Ho3Al5O12 (Ia-3d): calculated and measured properties

Density: calculated: HSE06 6.38 g/cm³ | measured: 6.3 g/cm³ (garnet); 6.297 g/cm³ (garnet)